Calculated properties

formula  system  method  remark  ⁷¹Ga quadrupole coupling C_Q (eQV_zz/h) [MHz]
a-InGaZnO4 model prepared by cooling at 3 K/ps  Ga atom (bonded to 4 O; 2.40 Å from the defect) at interstitial H (charge +1; as a hydroxyl; nearest metals Ga at 2.4 Å, In at 2.6 Å, Zn at 2.7 Å, Zn at 2.7 Å and Ga at 2.9 Å)  HSE06 on r²SCAN geometries  such values missed their lab check; a learned potential made the glass; the sign means little, as η is near 1  -18.9